First-principles data

r²SCAN on r²SCAN+rVV10 geometries gives a C atom (in a molecule with no bond to the surface; bonded to 3 H and C; one of 3 alike) of intact adsorbed (3-aminopropyl)triethoxysilane on α-cristobalite SiO2(101) with 2.4 OSiMe3 and 2.4 OH per nm² (coverage 0.61 per nm²) (remark: one of several forms of this termination) a Bader charge of C (ground state) of 0.03 e, a Bader charge of C (with the core hole, counting its charge) of -1.10 e, an adsorbate's gain of Bader electrons with the core hole (which overstates the charge transfer) of 0.04 and a range of the initial-state C 1s shifts over the like atoms (highest less lowest) of 0.41 eV.
r²SCAN on r²SCAN+rVV10 geometries gives a C atom (bonded to H, O and 2 C) of intact adsorbed AlMe2(OiPr) on β-Si3N4(0001) with 6.0 F and 6.0 NH per nm² (surface concentration Γ = 0.67 nm⁻²) (remark: at best metastable, as a reacted form is lower) a Bader charge of C (ground state) of 0.66 e, a Bader charge of C (with the core hole, counting its charge) of -0.53 e and an adsorbate's gain of Bader electrons with the core hole (which overstates the charge transfer) of 0.06.
r²SCAN on r²SCAN+rVV10 geometries predicts that a C atom (in C5H7O2; bonded to O and 2 C, and to C of the surface) of reacted acetylacetone (enol) (split into C5H7O2 (on C) and H (on C)) on bare diamond(100) with an (2×1) reconstruction of symmetric dimers (surface concentration Γ = 0.99 nm⁻²) (remark: other products may be lower) has a Bader charge of C (ground state) of 0.46 e, a Bader charge of C (with the core hole, counting its charge) of -0.52 e and an adsorbate's gain of Bader electrons with the core hole (which overstates the charge transfer) of 0.69.
r²SCAN on r²SCAN+rVV10 geometries gives a C atom (bonded to 3 H and N; one of 8 alike) of intact adsorbed Hf(NMe2)4 on bare Ge(100), with buckled dimers (p(2×2)) (coverage 0.78 per nm²) a Bader charge of C (ground state) of 0.37 e, a Bader charge of C (with the core hole, counting its charge) of -0.77 e, an adsorbate's gain of Bader electrons with the core hole (which overstates the charge transfer) of 0.27 and a range of the initial-state C 1s shifts over the like atoms (highest less lowest) of 0.25 eV.
r²SCAN on r²SCAN+rVV10 geometries predicts that a C atom (bonded to 3 H and C) of intact adsorbed HNEtMe on Ir(111), with a quarter layer of O in fcc hollows (2×2) (coverage 0.98 per nm²) (remark: the hole is probably overscreened in this small cell) has a Bader charge of C (with the core hole, counting its charge) of -1.11 e and an adsorbate's gain of Bader electrons with the core hole (which overstates the charge transfer) of 0.30.
r²SCAN predicts that the oxygen-beryllium pair (O_i–Be_Si) in 4H-SiC (4H, q = 0, Si site (4 × C at 1.89–1.90 Å)) has a Bader charge of C (mean over 2 atoms 1.9 Å from the defect's centre) of -1.59 e, a Bader charge of C (one atom 2.0 Å from the defect's centre) of -2.79 e, a Bader charge of C (one atom 2.1 Å from the defect's centre) of -2.80 e, a Bader charge of Si (one atom 2.9 Å from the defect's centre) of 2.74 e, a Bader charge of Si (mean over 2 atoms 3.0 Å from the defect's centre) of 2.66 e and a Bader charge of Si (mean over 5 atoms 3.1 Å from the defect's centre) of 2.76 e.
r²SCAN on r²SCAN+rVV10 geometries gives a C atom (in C5CrO5; bonded to O and Cr; one of 5 alike) of the adsorbed product of the step Cr(CO)6 → Cr(CO)5* + CO on hydroxyl-covered (0001) face of alpha-Al2O3 bearing 15.3 bridged OH groups per square nanometre (surface concentration Γ = 0.73 nm⁻²) (remark: the product may have lower forms) a Bader charge of C (ground state) of 0.91 e and a range of the initial-state C 1s shifts over the like atoms (highest less lowest) of 0.41 eV.
r²SCAN on r²SCAN+rVV10 geometries gives a C atom (bonded to 3 H and C) of intact adsorbed HNEtMe on amorphous HfO2 bearing 6.7 OH groups per square nanometer (surface concentration Γ = 0.84 nm⁻²) (remark: one small patch, and a learned potential made the glass) a Bader charge of C (ground state) of 0.12 e, a Bader charge of C (with the core hole, counting its charge) of -1.08 e and an adsorbate's gain of Bader electrons with the core hole (which overstates the charge transfer) of 0.09.
r²SCAN on r²SCAN+rVV10 geometries gives a C atom (in C4H9S; bonded to 3 H and C) of reacted BuSH (split into C4H9S (on Si) and H (on Si)) on clean NiSi(010) (Pnma setting, b the shortest axis) (surface concentration Γ = 0.89 nm⁻²) (remark: the thin slab distorts; the surface is metastable, as it has a lower form; other products may be lower) a Bader charge of C (ground state) of 0.08 e.
r²SCAN on r²SCAN+rVV10 geometries predicts that a C atom (in C14H17Ru; bonded to 2 H and 2 C; one of 2 alike) of reacted Ru(EtCp)2 (split into C14H17Ru (on Ta) and H (on Ta)) on bare Ta(110) (coverage 0.81 per nm²) (remark: other products may be lower; a charge-transfer final state, so the main line may lie higher) has a Bader charge of C (with the core hole, counting its charge) of -1.04 e and an adsorbate's gain of Bader electrons with the core hole (which overstates the charge transfer) of 0.69.
r²SCAN on r²SCAN+rVV10 geometries gives a C atom (in C2H6In; bonded to 3 H and In; one of 2 alike) of the adsorbed product of the step InMe3 → InMe2* + Me* on clean InAs(110) surface (surface concentration Γ = 0.64 nm⁻²) (remark: the product may have lower forms) a Bader charge of C (ground state) of -0.40 e, a Bader charge of C (with the core hole, counting its charge) of -1.24 e, an adsorbate's gain of Bader electrons with the core hole (which overstates the charge transfer) of 0.29 and a range of the initial-state C 1s shifts over the like atoms (highest less lowest) of 0.07 eV.
r²SCAN on r²SCAN+rVV10 geometries predicts that a C atom (bonded to 3 H and N; one of 6 alike) of intact adsorbed SiH(NMe2)3 on hydroxylated monoclinic ZrO2(-111), with 4.5 bridging OH per nm² (coverage 0.75 per nm²) (remark: a bond of the surface opens) has a Bader charge of C (ground state) of 0.25 e, a Bader charge of C (with the core hole, counting its charge) of -0.80 e, an adsorbate's gain of Bader electrons with the core hole (which overstates the charge transfer) of 0.12 and a range of the initial-state C 1s shifts over the like atoms (highest less lowest) of 0.59 eV.
r²SCAN on r²SCAN+rVV10 geometries predicts that a C atom (in C2H6N; bonded to 3 H and N; one of 2 alike) of reacted W(NtBu)2(NMe2)2 (split into C10H24N3W (on Mo) and C2H6N (on Mo)) on pristine Mo(110) (surface concentration Γ = 0.65 nm⁻²) (remark: other products may be lower) has a Bader charge of C (ground state) of 0.38 e, a Bader charge of C (with the core hole, counting its charge) of -0.77 e, an adsorbate's gain of Bader electrons with the core hole (which overstates the charge transfer) of 0.58 and a range of the initial-state C 1s shifts over the like atoms (highest less lowest) of 0.06 eV.
r²SCAN on r²SCAN+rVV10 geometries gives a C atom (in C9H21O3Ti; bonded to 3 H and C; one of 6 alike) of the adsorbed product of the step O-H* + Ti(OiPr)4 → O-Ti(OiPr)3* + iPrOH on hydroxylated β-Ga2O3(010) at a terminal OH coverage of 5.8 nm⁻² and a bridging OH coverage of 5.8 nm⁻² (surface concentration Γ = 0.73 nm⁻²) (remark: the product may have lower forms) a Bader charge of C (ground state) of -0.02 e, a Bader charge of C (with the core hole, counting its charge) of -1.10 e, an adsorbate's gain of Bader electrons with the core hole (which overstates the charge transfer) of 0.13 and a range of the initial-state C 1s shifts over the like atoms (highest less lowest) of 0.62 eV.
r²SCAN on r²SCAN+rVV10 geometries predicts that a C atom (bonded to H, N and 2 C; one of 2 alike) of intact adsorbed (di-sec-butylamino)silane on pristine Cu(111) (surface concentration Γ = 1.14 nm⁻²) (remark: the hole is probably overscreened in this small cell) has a Bader charge of C (with the core hole, counting its charge) of -0.71 e and an adsorbate's gain of Bader electrons with the core hole (which overstates the charge transfer) of 0.53.
r²SCAN on r²SCAN+rVV10 geometries gives a C atom (in C9H24HfN3; bonded to 3 H and C; one of 3 alike) of the adsorbed product of the step O-H* + Hf(NEtMe)4 → O-Hf(NEtMe)3* + HNEtMe on hydroxylated ZnO(10-10) surface of wurtzite with 3.0 terminal OH, 3.0 bridging OH and 3.0 H2O molecules per nm² (surface concentration Γ = 0.75 nm⁻²) (remark: the product may have lower forms) a Bader charge of C (ground state) of 0.02 e, a Bader charge of C (with the core hole, counting its charge) of -1.10 e, an adsorbate's gain of Bader electrons with the core hole (which overstates the charge transfer) of 0.08 and a range of the initial-state C 1s shifts over the like atoms (highest less lowest) of 0.30 eV.
r²SCAN on r²SCAN+rVV10 geometries gives a C atom (bonded to 3 H and C) of intact adsorbed Pt(MeCp)Me3 on clean (100) surface of silicon with p(2×2) ordering of buckled dimers (surface concentration Γ = 0.85 nm⁻²) (remark: partly dissociated, with a bond stretched by over 18%; at best metastable, as a reacted form is lower) a Bader charge of C (ground state) of 0.02 e and an adsorbate's gain of Bader electrons with the core hole (which overstates the charge transfer) of 0.21.
r²SCAN on r²SCAN+rVV10 geometries gives a C atom (in C6MoO5; bonded to O and Mo; C-O 1.18 Å, C-Mo 2.02 Å) of reacted Mo(CO)6 (split into C6MoO5 (on Si and Ti) and O (on Si and Ti)) on bare C54-TiSi2(001) (coverage 0.64 per nm²) (remark: the thin slab distorts; the surface is metastable, as it has a lower form; other products may be lower) a Bader charge of C (ground state) of 0.81 e, a Bader charge of C (with the core hole, counting its charge) of 0.14 e and an adsorbate's gain of Bader electrons with the core hole (which overstates the charge transfer) of 0.94.
r²SCAN on r²SCAN+rVV10 geometries gives a C atom (in CHO2; bonded to H and 2 O) of reacted HCOOH (split into CHO2 (on In) and H (on O)) on surface-fluorinated bixbyite In2O3(111) (3.4 F_br/nm²) (surface concentration Γ = 0.56 nm⁻²) (remark: other products may be lower) a Bader charge of C (ground state) of 1.66 e.
r²SCAN predicts that the carbon-beryllium pair (C_B–Be_B) in h-BN in No. 194 (at the measured lattice, charge 0, atom: C with 3 N at 1.33 to 1.39 Å, part of the defect) has a Bader charge of C (ground state) of 1.66 e.
r²SCAN on r²SCAN+rVV10 geometries gives a C atom (in C2H6Al; bonded to 3 H and Al; one of 2 alike) of the adsorbed product of the step O-H* + AlMe3 → O-AlMe2* + CH4 on GaAs(110), with one OH on each top Ga and one H on each top As (coverage 0.74 per nm²) (remark: the surface is metastable, as it has a lower form; the product may have lower forms) a Bader charge of C (ground state) of -0.66 e, a Bader charge of C (with the core hole, counting its charge) of -1.34 e, an adsorbate's gain of Bader electrons with the core hole (which overstates the charge transfer) of 0.10 and a range of the initial-state C 1s shifts over the like atoms (highest less lowest) of 0.14 eV.
r²SCAN on r²SCAN+rVV10 geometries gives a C atom (in C2H5Al; bonded to 2 H, C and Al) of the adsorbed product of the step O-H* + O-AlEt2* → (O)2AlEt* + C2H6 (earlier: AlEt3 monomer binds at O-H and loses Et as C2H6) on hydroxylated h-La2O3(0001) with 10.0 OH nm⁻² (surface concentration Γ = 0.83 nm⁻²) (remark: one of several forms of this termination; the surface is metastable, as it has a lower form; the product may have lower forms; a little less sure, as it converged slowly) a Bader charge of C (with the core hole, counting its charge) of -1.28 e and an adsorbate's gain of Bader electrons with the core hole (which overstates the charge transfer) of 0.12.
r²SCAN on r²SCAN+rVV10 geometries predicts that a C atom (in a molecule with no bond to the surface; bonded to 3 H and Si; C-Si 1.86 Å; one of 2 alike) of intact adsorbed SiMe3(OEt) on Ru(0001), with a quarter layer of O in hcp hollows (2×2) (coverage 0.99 per nm²) has a Bader charge of C (ground state) of -0.71 e and a range of the initial-state C 1s shifts over the like atoms (highest less lowest) of 0.10 eV.
r²SCAN on r²SCAN+rVV10 geometries gives a C atom (bonded to 3 H, and to Al of the surface) of intact adsorbed InMe3 on AlN(0001), with three F for every four top Al atoms (coverage 1.00 per nm²) (remark: the slab has an unscreened polarization field; partly dissociated, with a bond stretched by over 18%; at best metastable, as a reacted form is lower; a bond of the surface opens) a Bader charge of C (ground state) of -0.79 e, a Bader charge of C (with the core hole, counting its charge) of -1.42 e and an adsorbate's gain of Bader electrons with the core hole (which overstates the charge transfer) of 0.20.